DFT results

formula  space group  method  result  experiment
tetragonal TlSe  I4/mcm  r²SCAN+rVV10  density 8.32 g/cm³; energy above competing phases -26 meV/atom; cohesive energy 2.90 eV/atom  density = 8.15 g/cm³ (tetragonal)
fluorite cadmium fluoride  Fm-3m, No. 225  r²SCAN+rVV10  density 6.45 g/cm³; energy above competing phases -869 meV/atom; cohesive energy 3.53 eV/atom  density = 6.34 g/cm³ (fluorite, single crystal, 297.65 K), cohesive energy = 229.8 kcal/mol
CuCrSnS4  P4122, No. 91  r2SCAN  density 4.56 g/cm³; energy above competing phases -42 meV/atom; cohesive energy 3.94 eV/atom  CuCrSnS4 (cubic, Fd-3m): density = 4.587 g/cm³ (X-ray density)
LaYCr2O8  I-4m2, No. 119  r²SCAN+U  density 4.52 g/cm³; energy above competing phases 24 meV/atom  -